Computed values

[WC] ordered Cd0.8Zn0.2S in I-4, Br_S (next to 4 Cd), site fraction 1/15 (remark: doubtful: it includes the strain energy of another functional's geometry): substitution energy = 0.85 eV
[DFT (PBEsol)] CsNaTiO3 in Cmcm, Br_O (6-fold site), site fraction 1/24: substitution energy = 3.83 eV
[MS-B86bl] Fr3Ag3Sb2 in R-3m, Cd_Ag, site fraction 1/12 (remark: doubtful: it includes the strain energy of another functional's geometry): substitution energy = 0.69 eV
[r2SCAN+D3(BJ)] SnPt2S4Se2 in P3m1, Sb_Sn, site fraction 1/4: substitution energy = 1.05 eV
[MACE-MPA-0 (machine-learned potential)] Hf2O in Pnnm, N substituting for O, 1 in 8: substitution energy = 1.68 eV
[hybrid DFT (HSE06)] AuIn2 in P31m, Pt_Au (site 1 of 2), site fraction 1/9 (remark: doubtful: it includes the strain energy of another functional's geometry): substitution energy = -1.09 eV
[vdW-DF2] Ti2VMo5 in I4/mmm, Ta_V, site fraction 1/4 (remark: doubtful: it includes the strain energy of another functional's geometry): substitution energy = -0.19 eV
[DFT (PBEsol)] SnGe2SiSe8 in P2, In_Ge (site 2 of 2), site fraction 1/8: substitution energy = 0.42 eV
[r2SCAN+D3(BJ)-ATM] K2AuBi in Cmcm, Ge_Bi, site fraction 1/8: substitution energy = 1.09 eV
[hybrid DFT (HSE06)] Si7CGe6 in R3, B_Si (site 2 of 3), site fraction 1/14 (remark: doubtful: it includes the strain energy of another functional's geometry): substitution energy = 1.52 eV
[MACE-MPA-0 (machine-learned potential)] SrAu2Ag2 in I4/mmm, In substituting for Ag, 1 in 10: substitution energy = -0.48 eV
[AM05] AlB2-type magnesium diboride in P6/mmm, Sc_Mg, site fraction 1/24 (remark: doubtful: it includes the strain energy of another functional's geometry): substitution energy = -2.20 eV
[DFT (r2SCAN)] NbRu2Al in Fm-3m, Mg_Al, site fraction 1/8: substitution energy = 1.69 eV
[MACE-MPA-0 (machine-learned potential)] ordered In0.6Ga0.4N in I-4m2, O_N (next to 4 Ga), site fraction 1/25: substitution energy = -2.33 eV
[DFT (r2SCAN)] gamma′-trinickel aluminide in Pm-3m, Au_Ni, site fraction 1/24: substitution energy = 0.55 eV
[r2SCAN+D3(BJ)] orthorhombic barium digermanide, La_Ba (9-fold site), site fraction 1/16: substitution energy = 0.38 eV